First-principles data

KVCl6 (space group F-43m) by MACE-MPA-0 (machine-learned potential) -> K_0 6 GPa
PtCuAl2 (space group Cmme) by r2SCAN meta-GGA -> DOS within ~0.2 eV of E_F 0.201 states/eV per atom
MgHg3O4 (space group I4/mmm) by r2SCAN meta-GGA -> 589 nm reflectivity 23.20 %, refractive index at 589 nm 2.632, 589 nm extinction coefficient 0.719, refractive index at 193 nm 1.526, 193 nm extinction coefficient 0.857
CaMg3Zn (space group I4mm) by AM05 -> average volume per atom 25 Å³ per atom
Sn2Ge2Se3Te (space group Pm), +3% uniaxial strain along [010] by DD-RSH-CAM -> calculated band gap 0.9 eV
TiNb2Si2 (space group P4/mbm) by PET-OMat-S (machine-learned potential) -> K_0 174 GPa
BeAg2SiTe4 (space group I-42m) by WC (remark: doubtful: the gap is so narrow that the bands may be crossed or inverted) -> calculated minimum direct band gap 0.067 eV
YMn2Ga2 (space group I4/mmm) by HSE06 hybrid DFT (remark: not the ground state) -> E_f -0.4 eV atom⁻¹
Al4PAs3 (space group R3m), at 4 GPa by GW (G₀W₀@r2SCAN) -> calculated minimum direct band gap 3.001 eV
MgS (space group F-43m) by GGA-PBEsol -> calculated band gap 3.3 eV
W2SeS2Te (space group Cm), -1% uniaxial strain along [001] by rVV10 -> energy relative to the unstrained structure 1.145 meV per atom, applied uniaxial stress (σ > 0 for tension) -1.735 GPa
D022 TaPt3 (space group I4/mmm), on the lattice of VPt3 by WC -> DOS within ~0.2 eV of E_F 0.382 states/eV per atom, average v_F 5.482 10⁵ m/s
Li4Cl3Br (space group Pm-3m), -1.2% biaxial strain in the (001) plane by r2SCAN meta-GGA (remark: without LO-TO splitting) -> highest phonon wavenumber at q = 0 (without LO–TO splitting) 315 cm^-1
Ca2MnO3 (space group Immm) by PBEsol+SOC -> DOS within ~0.2 eV of E_F 0.173 states/eV per atom, maximum spin magnetic moment on a single atom 2.990 Bohr magnetons, maximum on-site orbital magnetic moment (absolute value) 0.026 Bohr magnetons
Al2Si2S3O3 (space group P1) by SevenNet-0 (machine-learned potential) (remark: doubtful: the cell and its end members may not have kept one structure) -> mixing energy relative to AlSiO3 and AlSiS3 in the P-31m structure 96.02 meV per atom
NaK2Cl3 (space group I4/mmm) by WC -> calculated band gap 4.9 eV
MoRh2 (space group P63/mmc) by GGA-PBEsol -> DOS within ~0.2 eV of E_F 1.014 states/eV per atom, Voigt–Reuss–Hill shear modulus 84.31 GPa, Young's modulus E in the Hill approximation 230.3 GPa, elastic stiffness constant C11 467.8 GPa, elastic stiffness constant C12 263.5 GPa, elastic stiffness constant C13 162.2 GPa
ZrZnIn2 (space group P4/mmm) by GGA-PBEsol -> DOS within ~0.4 eV of E_F 0.286 states/eV per atom, highest phonon frequency at q = 0 for the cell used in the calculation 233.5 cm^-1
La3In2Ge (space group P-3m1) by GGA-PBEsol -> DOS within ~0.2 eV of E_F 0.515 states/eV per atom, Voigt–Reuss–Hill shear modulus 17.69 GPa, Young's modulus E in the Hill approximation 48.12 GPa, elastic stiffness constant C11 92.51 GPa, elastic stiffness constant C12 51.62 GPa, elastic stiffness constant C13 32.02 GPa
CrB-type VB (space group Cmcm) by r2SCAN meta-GGA -> E_f -0.9 eV atom⁻¹; vs expt.: formation enthalpy = -138.49 kJ/mol (298 K)
SrScAu2Ga2 (space group P-3m1) by MACE-MPA-0 (machine-learned potential) -> E_f -0.7 eV atom⁻¹
Rb2InBr5 (space group P4/mmm) by HSE06 hybrid DFT -> calculated band gap 2.9 eV
InAlSb2 (space group P-4m2), -0.8% biaxial strain in the (001) plane by PET-MAD-S 1.6+D3(BJ) (machine-learned potential) (remark: without LO-TO splitting) -> highest phonon wavenumber at q = 0 (without LO–TO splitting) 327 cm^-1
HfPd5 (space group Cmmm) by GGA-PBEsol -> lowest zone-center optical phonon frequency (negative if imaginary) 115.4 cm^-1
CaMg5Sb4 (space group P-3m1) by rSCAN -> E_f -0.7 eV atom⁻¹
SrMg2N2 (space group P-3m1), -1% biaxial strain in the (0001) plane by vdW-DF -> average volume per atom 15 Å³ per atom
CaMg3Sb2N6 (space group P1) by r2SCAN meta-GGA -> lowest zone-center optical phonon frequency (negative if imaginary) 139.0 cm^-1, average electronic part of the relative permittivity 5.022, static refractive index n(0) averaged over directions 2.241
TiBC (space group P63/mmc) by r2SCAN meta-GGA -> bulk resistivity × MFP, c direction 5.927 10⁻¹⁶ Ω m²
RbCaSbI6 (space group P312), +1.5% biaxial strain in the (0001) plane, other dimensions held by HSE06 hybrid DFT -> calculated band gap 3.3 eV
YTa2Ru3 (space group P4/mmm) by GGA-PBEsol -> average volume per atom 17 Å³ per atom
ZrNi4Cu (space group F-43m) by GGA-PBEsol -> DOS within ~0.2 eV of E_F 0.624 states/eV per atom, Voigt–Reuss–Hill shear modulus 94.43 GPa, Young's modulus E in the Hill approximation 244.8 GPa, elastic stiffness constant C11 306.6 GPa, elastic stiffness constant C12 146.9 GPa, elastic stiffness constant C44 105.6 GPa
Y2GeSi2 (space group Immm) by PET-MAD-S 1.6 (machine-learned potential) -> Voigt–Reuss–Hill shear modulus 54.38 GPa, Young's modulus E in the Hill approximation 131.4 GPa, Poisson's ratio (Voigt–Reuss–Hill average) 0.208, longitudinal sound speed in the polycrystalline material 5.509 km/s, polycrystalline transverse sound velocity 3.345 km/s, Debye temperature from elastic constants 399.1 K